formula; symmetry; system; theory; remark; result
CaY2Au2CuIn3; Amm2, No. 38; -; DFT (PBEsol); -; near-Fermi-level density of states (DOS, window half-width ≈ 0.2 eV) 0.398 states/eV per atom
IrB2; Pmmn; (100) surface, 7.8 Å film; DFT (PBEsol); -; near-Fermi-level density of states (DOS, window half-width ≈ 0.2 eV) 0.229 states/eV per atom
Sc4PS4(110) surface; I4/m, No. 87; slab thickness = 5.8 Å; DFT-LDA; -; near-Fermi-level density of states (DOS, window half-width ≈ 0.2 eV) 0.628 states/eV per atom
ordered CdS0.5Se0.5(100) surface; Pmmn, No. 59; slab thickness = 5.8 Å; HSE06 hybrid DFT; -; near-Fermi-level density of states (DOS, window half-width ≈ 0.2 eV) 0.111 states/eV per atom
Mg4GaSn(101) surface; P4/mmm, No. 123; slab thickness = 15.2 Å; DFT (PBEsol); doubtful; near-Fermi-level density of states (DOS, window half-width ≈ 0.2 eV) 0.380 states/eV per atom
RuPdP; F-43m, No. 216; -; SCAN+rVV10; -; "near-Fermi-level density of states (DOS, window half-width ≈ 0.2 eV) 0.380 states/eV per atom; average Fermi velocity 7.481 10⁵ m/s"
PtCu2; P-3m1, No. 164; -; r²SCAN+SOC; -; near-Fermi-level density of states (DOS, window half-width ≈ 0.2 eV) 0.364 states/eV per atom
Ti4InGeN2; P-6m2; (11-20) surface, 7.6 Å film; DFT (PBEsol); -; near-Fermi-level density of states (DOS, window half-width ≈ 0.2 eV) 0.565 states/eV per atom
CdSn4Te5(100) surface; I4/m, No. 87; slab thickness = 19.7 Å; MS1; -; near-Fermi-level density of states (DOS, window half-width ≈ 0.2 eV) 0.112 states/eV per atom
Zr2NbSe6; C2/m, No. 12; two-dimensional crystal, 1-layer slab; HSE03; -; near-Fermi-level density of states (DOS, window half-width ≈ 0.2 eV) 0.310 states/eV per atom
SrY4Se5(110) surface; C2/m, No. 12; slab thickness = 7.7 Å; HSE06 hybrid DFT; -; near-Fermi-level density of states (DOS, window half-width ≈ 0.2 eV) 0.438 states/eV per atom
YZn2Ga; -; (10-10) film, about 7 Å thick (on the ordered crystal's own axes), with La for the outermost Y; DFT (PBEsol); -; near-Fermi-level density of states (DOS, window half-width ≈ 0.2 eV) 0.543 states/eV per atom
La3CrAl3Ge2; P-62m; (10-10) surface, 18.6 Å film; r²SCAN+rVV10; -; "near-Fermi-level density of states (DOS, window half-width ≈ 0.2 eV) 0.326 states/eV per atom; electron spin polarization in an energy window around EF -14.00 %; largest local spin magnetic moment μ_spin 3.565 μB"
Hf2ZrCoCu2Al3; Amm2, No. 38; -; DFT (PBEsol); -; "near-Fermi-level density of states (DOS, window half-width ≈ 0.2 eV) 0.724 states/eV per atom; Hill shear modulus 72.76 GPa; Young's modulus (Voigt–Reuss–Hill average) 186.7 GPa; Poisson's ratio (Voigt–Reuss–Hill average) 0.283; longitudinal wave velocity of the polycrystalline aggregate 5.349 km s⁻¹; S-wave velocity of the polycrystalline material 2.942 km s⁻¹"
Sr2Rh(311) surface; Fm-3m, No. 225; slab thickness = 10.9 Å; HSE06 hybrid DFT; doubtful: the cells may differ in a second way, such as a distortion that only some of them made, so their differences needn't come from the stated change; near-Fermi-level density of states (DOS, window half-width ≈ 0.2 eV) 0.548 states/eV per atom
Au4Ag3Sn2(100) surface; C2/m, No. 12; slab thickness = 17.5 Å; SG4; -; near-Fermi-level density of states (DOS, window half-width ≈ 0.2 eV) 0.325 states/eV per atom
Sc2Cu2Sn(101) surface; P4/mbm, No. 127; slab thickness = 9.3 Å; HSE12s; -; near-Fermi-level density of states (DOS, window half-width ≈ 0.2 eV) 0.488 states/eV per atom
Pt3Se4Te2; Cm, No. 8; -; r²SCAN+D3(BJ); -; near-Fermi-level density of states (DOS, window half-width ≈ 0.2 eV) 0.278 states/eV per atom
V9Ir(100) surface; C2/m, No. 12; slab thickness = 12.0 Å; DFT (PBEsol); -; near-Fermi-level density of states (DOS, window half-width ≈ 0.2 eV) 1.326 states/eV per atom
Ti2NbCo; -; film, in (110) orientation,, thickness t ≈ 8 Å (ordered-cell indices), Ir substitution at the outermost Co sites; DFT (PBEsol); -; near-Fermi-level density of states (DOS, window half-width ≈ 0.2 eV) 1.090 states/eV per atom
Y2Ni3Cu(10-10) surface; P6_3/mmc, No. 194; slab thickness = 8.8 Å; N12; -; near-Fermi-level density of states (DOS, window half-width ≈ 0.2 eV) 0.700 states/eV per atom
Ca2PdAu(110) surface; Fm-3m, No. 225; slab thickness = 7.5 Å; r²SCAN+SOC; doubtful; near-Fermi-level density of states (DOS, window half-width ≈ 0.2 eV) 0.446 states/eV per atom
Ni2In3; P-3m1; -; AM05; -; near-Fermi-level density of states (DOS, window half-width ≈ 0.2 eV) 0.335 states/eV per atom
SrAu6Si(11-20) surface; R-3m, No. 166; slab thickness = 10.1 Å; vdW-DF; -; near-Fermi-level density of states (DOS, window half-width ≈ 0.2 eV) 0.290 states/eV per atom
Y4ScS4; I4/m; (110) surface, 11.9 Å film; r2SCAN meta-GGA; -; near-Fermi-level density of states (DOS, window half-width ≈ 0.2 eV) 0.675 states/eV per atom
HfCu2In; -; film, in (110) orientation,, around 9 Å in thickness; rev-vdW-DF2; -; near-Fermi-level density of states (DOS, window half-width ≈ 0.2 eV) 0.471 states/eV per atom
Ti3NSe; Cmcm; -; r2SCAN meta-GGA; -; near-Fermi-level density of states (DOS, window half-width ≈ 0.2 eV) 0.632 states/eV per atom
ordered In0.8Ga0.2Te(010) surface; Immm, No. 71; slab thickness = 6.1 Å; HSE12s; doubtful; near-Fermi-level density of states (DOS, window half-width ≈ 0.2 eV) 0.269 states/eV per atom
RhPt4; R-3m; (10-11) surface, 9.5 Å film; DFT (PBEsol); -; near-Fermi-level density of states (DOS, window half-width ≈ 0.2 eV) 1.822 states/eV per atom
TiV3; P4/nmm; (101) surface, 8.7 Å film; r2SCAN meta-GGA; -; near-Fermi-level density of states (DOS, window half-width ≈ 0.2 eV) 1.266 states/eV per atom
Ca2Ni3CuSi2(11-20) surface; P3m1, No. 156; slab thickness = 9.9 Å; r2SCAN meta-GGA; -; near-Fermi-level density of states (DOS, window half-width ≈ 0.2 eV) 0.560 states/eV per atom
ordered In0.6Al0.4P; C2/m, No. 12; -; DFT-LDA; -; near-Fermi-level density of states (DOS, window half-width ≈ 0.2 eV) 0.439 states/eV per atom